compound; space group; system; method; result
Hf5C4N; Immm; (010) surface, 6.9 Å film; r²SCAN+SOC; average DOS within approximately ±0.2 eV of the Fermi level 0.159 states/eV per atom
hafnium germanide (Hf2Ge); I4/mcm, No. 140; In dopant on a Ge site (In_Ge), 1 of 8 replaced; MS0; average DOS within approximately ±0.4 eV of the Fermi level 0.501 states/eV per atom
Pd-Ag compound Pd3Ag13; Amm2, No. 38; Zn dopant on a Pd site (Zn_Pd) (next to 11 Ag and 1 Pd), 1 of 6 replaced; r²SCAN; average DOS within approximately ±0.4 eV of the Fermi level 0.267 states/eV per atom
Ti-V-Ir compound Ti4VIr3; I4/mmm, No. 139; -; PBEsol; volume per atom 14.4 Å³/atom